According to DD-RSH-CAM, a V(O) center in CaB₅O₈(OH)·H₂O (P2₁/c, No. 14) (Wyckoff 4e, x = 0.39, y = 0.67, z = 0.28) has a (2+/0) level relative to the valence band maximum of 3.82 eV and a (2+/0) level's depth below the conduction band minimum of 6.32 eV.

At the r2SCAN with HSE06 band edges level, a Zr(Mg) center in Mg₆ZrO₈ (Fm3̄m, No. 225) (remark: The perfect crystal gains by a distortion that a defect or a carrier set off in another calculation, so it is probably unstable at 0 K, and these numbers are for the undistorted form) shows a 300 K emission peak width (FWHM) for capture of a VBM hole by the +1 charge state of 0.78 eV.

At the r²SCAN level, the (110) surface plane of Y₂Pt₆Al (C2/m, No. 12) (Pt termination above Y) shows a work function φ of 3.73 eV.

At the HSE06 level, a Zr(Y) center in Y₃ScO₆ (Ia3̄, No. 206) shows a (1+/0) level relative to the valence band maximum of 5.00 eV, a (1+/0) level's depth below the conduction band minimum of 0.37 eV, a (0/1-) level relative to the valence band maximum of 5.07 eV and a (0/1-) level's depth below the conduction band minimum of 0.30 eV.

According to r2SCAN with HSE06 band edges, an Asᵢ center in Al₇BN₈ (Cm, No. 8) has a 300 K emission peak width (FWHM) for capture of a VBM hole by the 0 charge state of 0.69 eV.

At the r²SCAN level, the (110) surface of Nb6SbTe (Pm-3) (ending in half a plane of SbTe over 2 Nb) shows a mean surface energy γ of 1.90 J/m^2 and a mean surface stress (fxx + fyy)/2 (tension positive) of 2.8 N/m.

At the r²SCAN level, Ge and Sn on each other's sites in SnGeO4 (Cmmm) (charge: 0) shows a site-exchange energy for two neighboring atoms of -0.13 eV.

At the r2SCAN with HSE06 band edges level, a Hg(Ag) center in AgCuHgSiS₄ (I4̄, No. 82) (growth conditions most conducive to defect formation) shows a formation energy in the +1 charge state with the Fermi level at the valence band maximum of -0.60 eV, a formation energy in the 0 charge state with the Fermi level at the valence band maximum of 0.84 eV and a formation energy in the -1 charge state with the Fermi level at the valence band maximum of 2.62 eV.